According to HISS, inverse Heusler Fe2CoSi (F-43m) (-0.75% biaxial strain in the (001) plane) (remark: doubtful: the cells may be in different spin or electronic states, so their differences needn't come from the stated change) has a D(E) averaged from about 0.2 eV below to about 0.2 eV above E_F of 0.120 states/eV per atom, a spin polarization near E_F of 84.19 %, a maximum site-projected spin moment of 3.251 Bohr magnetons, a strain energy of -72.64 meV atom⁻¹ and an average in-plane stress (σ_xx + σ_yy)/2 (tensile > 0) of 7.505 GPa. At the HSE06 level, K2TeI6 (potassium hexaiodotellurate) (Fm-3m) shows a mean atomic volume of 45.0 Å3/atom. At the EV93 level, PbBiO2F (P21/m) (+1.5% uniaxial strain along [001], other dimensions held) shows a computed bandgap of 2.72 eV. According to PET-OMat-S (machine-learned potential), Ca4Pd4ZnHg (C2/m) (remark: without LO-TO splitting) has a highest phonon wavenumber at q = 0 (without LO–TO splitting) of 205 cm-1. At the MACE-MPA-0 (machine-learned potential) level, Cs2Y2S3Te (P3m1) shows a modulus of rigidity (Hill average) of 21.99 GPa, a Hill-averaged Young's modulus of 54.73 GPa, a second-order elastic constant C11 of 65.24 GPa, a second-order elastic constant C12 of 21.16 GPa, a second-order elastic constant C13 of 19.96 GPa and a second-order elastic constant C33 of 68.28 GPa. According to WC+SOC, Sc2SbSe (P4/mmm) (on the lattice of Sc2AsSe) has a D(E) averaged from about 0.2 eV below to about 0.2 eV above E_F of 0.406 states/eV per atom and an average Fermi velocity of 5.981 10⁵ m/s. At the HSE06 level, SiC (P42/mnm) (remark: doubtful: it includes the strain energy of another functional's geometry) shows an E − E(P63mc) of 87.74 meV atom⁻¹. According to PBEsol, Zr2SSeTe2 (Imm2) has a lowest ω_opt(Γ) (< 0 if imaginary) of 50.01 cm-1. At the revTPSS level, Y4SiGe3 (Cm) (remark: doubtful: it includes the strain energy of another functional's geometry) shows a ΔH_f of -1.02 eV per atom. According to PBEsol, CdB2PbO6 (R-3) (+2.4% biaxial strain in the (10-10) plane, other dimensions held) has an ε(0) of 12.9. At the PBEsol level, RuRh3 (P-6m2) shows a K_0 of 306 GPa. At the r2SCAN level, NaC (Immm) shows a computed minimum vertical band gap of 3.803 eV. According to AM05, MgHgZn2Se4 (P-4m2) (remark: doubtful: it includes the strain energy of another functional's geometry) has a ΔH_f of -0.67 eV per atom. According to SevenNet-l3i5 (machine-learned potential), MoPdSe4 (P21/c) has a mean atomic volume of 20.3 Å3/atom. According to r2SCAN, CoNbVO6 (P1) (remark: doubtful: it includes the strain energy of another functional's geometry) has a ΔH_f of -2.39 eV per atom. According to r2SCAN, SrCdSi (I-4m2) has a ρλ figure of merit for c-axis transport of 58.28 10⁻¹⁶ Ω m².